{"compound": "tetragonal ordered Sc0.25Ga0.5Al0.25N", "space_group": "P-4m2", "system": "under biaxial strain of -3% in the (110) plane", "method": "r2SCAN", "strain normal to the (110) plane [%]": 3.374}
{"compound": "tetragonal silver indium telluride", "space_group": "I-42m", "system": "under biaxial strain of -0.5% in the (110) plane", "method": "r2SCAN", "strain normal to the (110) plane [%]": 0.076}
{"compound": "tetragonal Ru5Si4Ta", "space_group": "P4/mmm", "system": "under biaxial strain of +0.75% in the (110) plane", "method": "r2SCAN", "strain normal to the (110) plane [%]": -0.771}
{"compound": "MnZn3Te4", "space_group": "P-42m", "system": "+1.6% biaxial strain in the (110) plane", "method": "HSE06", "strain normal to the (110) plane [%]": -1.169}
{"compound": "stannite Cu2GeHgS4", "system": "under biaxial strain of -0.5% in the (110) plane", "method": "r2SCAN", "strain normal to the (110) plane [%]": 0.402}
{"compound": "tetragonal Ni3Sn", "space_group": "I4/mmm", "system": "under biaxial strain of -2% in the (110) plane", "method": "r2SCAN", "strain normal to the (110) plane [%]": 2.339}
{"compound": "tetragonal InRh2Zn", "space_group": "P4/mmm", "system": "under biaxial strain of +1% in the (110) plane", "method": "r2SCAN", "strain normal to the (110) plane [%]": -0.802}
{"compound": "tetragonal AsF5ORb2", "space_group": "I4mm", "system": "under biaxial strain of -0.5% in the (110) plane", "method": "r2SCAN", "strain normal to the (110) plane [%]": 0.508}
{"compound": "tetragonal ordered ZnS0.5Se0.5", "space_group": "I-42d", "system": "under biaxial strain of +0.5% in the (110) plane", "method": "HSE06", "strain normal to the (110) plane [%]": -0.361}
{"compound": "tetragonal MnV2", "space_group": "I4/mmm", "system": "under biaxial strain of -1% in the (110) plane", "method": "r2SCAN", "strain normal to the (110) plane [%]": 0.915}
{"compound": "tetragonal zirconium monosulfide", "space_group": "P4/nmm", "system": "under biaxial strain of -1.6% in the (110) plane", "method": "r2SCAN", "strain normal to the (110) plane [%]": 0.520}
{"compound": "tetragonal In3Ru", "space_group": "P42/mnm", "system": "under biaxial strain of -1.2% in the (110) plane", "method": "r2SCAN", "strain normal to the (110) plane [%]": 0.848}
{"compound": "tetragonal ordered Sn0.375Ge0.625", "space_group": "P-4m2", "system": "under biaxial strain of -0.75% in the (110) plane", "method": "r2SCAN", "strain normal to the (110) plane [%]": 0.617}
{"compound": "Ba2SrLa3Ca6", "space_group": "I4mm", "system": "+1.5% biaxial strain in the (110) plane", "method": "r2SCAN", "strain normal to the (110) plane [%]": -1.488}
{"compound": "AgCu2SbTe4", "space_group": "I-42m", "system": "+0.75% biaxial strain in the (110) plane", "method": "r2SCAN", "strain normal to the (110) plane [%]": -0.630}
{"compound": "tetragonal AuCuIn4", "space_group": "P4/mmm", "system": "under biaxial strain of -0.5% in the (110) plane", "method": "r2SCAN", "strain normal to the (110) plane [%]": 0.659}
{"compound": "tetragonal ordered ZrSi0.5Ge0.5O4", "space_group": "I-4m2", "system": "under biaxial strain of +1% in the (110) plane", "method": "r2SCAN", "strain normal to the (110) plane [%]": -1.203}
{"compound": "LuMgNO", "space_group": "P4/mmm", "system": "+2% biaxial strain in the (110) plane", "method": "r2SCAN", "strain normal to the (110) plane [%]": -0.997}
{"compound": "tetragonal AsLaPt", "space_group": "I41md", "system": "under biaxial strain of +1.5% in the (110) plane", "method": "r2SCAN", "strain normal to the (110) plane [%]": -1.470}
{"compound": "tetragonal ordered Zr0.5Ti0.5CoCuIn", "space_group": "P-4m2", "system": "under biaxial strain of +1.6% in the (110) plane", "method": "r2SCAN", "strain normal to the (110) plane [%]": -1.844}
{"compound": "tetragonal Bi2OS2", "space_group": "P4/nmm", "system": "under biaxial strain of +3% in the (110) plane", "method": "HSE06+D3", "strain normal to the (110) plane [%]": -0.904}
{"compound": "tetragonal strontium hafnate", "space_group": "I4/mcm", "system": "under biaxial strain of -1.5% in the (110) plane", "method": "r2SCAN", "strain normal to the (110) plane [%]": 0.829}
{"compound": "tetragonal FeNi2RuY4", "space_group": "I4/mmm", "system": "under biaxial strain of -0.75% in the (110) plane", "method": "r2SCAN", "strain normal to the (110) plane [%]": 0.455}
{"compound": "RuSn2", "space_group": "I4/mcm", "system": "-1% biaxial strain in the (110) plane", "method": "r2SCAN", "strain normal to the (110) plane [%]": 0.740}